Computed values

At the r2SCAN+rVV10 level, NaLiCdBr4 (space group Imma) shows an electron mass (along b) of 0.35 m_e, an electron mass (along a) of 0.37 m_e and an electron mass (along c) of 0.39 m_e.